Computed values

optB86b-vdW predicts that Cr substituting for V in ZrV4Mo (space group F-43m) (1 in 16) has a density of states N(E) averaged over approximately E_F ± 0.4 eV of 1.248 states/eV per atom.
DFT-PBEsol predicts that neutral Si on the In site in hexagonal InZr4SiC2 (space group P-6m2) (32-atom cell) has a density of states N(E) averaged over approximately E_F ± 0.4 eV of 0.349 states/eV per atom.
DFT-PBEsol gives the (110) surface of cubic InCuPdTi (space group F-43m) (6.7 Å film) a work function Φ of 4.47 eV.
DFT-PBEsol predicts that a Te substitutional on As (3-fold site) in monoclinic PtBa2As2 (space group C2/m) (1 in 12) has a density of states N(E) averaged over approximately E_F ± 0.4 eV of 0.419 states/eV per atom.
PET-OMAD-S (machine-learned potential) gives tetragonal SnZnMg2Se4 (space group I-42m) a formation energy per atom of -0.77 eV atom⁻¹.
BEEF-vdW predicts that an I substitutional on Te (site 3 of 6) in monoclinic Zn3CdSTe3 (space group Pm) (1 in 12) (remark: doubtful: it includes the strain energy of another functional's geometry) has a substitution energy of 0.67 eV.
DFT-PBEsol predicts that a thin film exposing the (110) face of In3PtY4 (about 10 Å thick (on the ordered crystal's own axes), with Sc for the outermost Y) has a mean NN distance of 2.963 Å, a height difference Δz between the highest and lowest atoms of 7.382 Å and a distance from a substituent to the closest unsubstituted atom of the slab of 2.658 Å.
HSE12 gives the (100) surface of tetragonal In2CuAsTe2 (space group I-4m2) (4.4 Å film) a VBM depth below vacuum of 5.11 eV.